Simulation summary

Compound	Case	Theory	Shortest C–Sn distance among the neighbors of C and of its initial site [Å]	k_stretch(C–Sn) for the Sn closest to C among those adjacent to it or to its initial site [eV/Å²]	C–Sn distance for the 2nd nearest Sn atom among the neighbors of C and of its initial site [Å]	k_stretch(C–Sn) for the 2nd nearest Sn neighbouring C or its starting site [eV/Å²]	Carbon–tin separation (3rd closest Sn atom neighbouring C or its initial position) [Å]	C–Sn bond-stretching force constant (3rd closest Sn atom among the neighbours of C and of its original site) [eV/Å²]
cassiterite (SnO2)	carbon-for-oxygen substitution, charge +4, C relaxed off the site, like an interstitial beside a vacancy	DFT-r2SCAN	2.73	3.3	3.63	2.5	5.01	0.2